Simulation summary

Within harmonic transition-state theory on rev-vdW-DF2, the reaction AlHI2* → AlI2* + H* on Al/Co-terminated CoAl(110) (remark: this method missed its lab check on barriers; only an estimate, as no saddle converged) is found to have a log10 of the reaction probability per collision from the gas (300 °C) of 0.0.